- Cl interstitial in amorphous InGaZnO$_4$ (cooling rate 3 K/ps), E$_F$ = E$_{CBM}$, μ = ½E(Cl$_2$): HISS (remark: a learned potential made the glass; not checked against measurements) standard deviation over sites of the formation energy (charge -1) 0.40 eV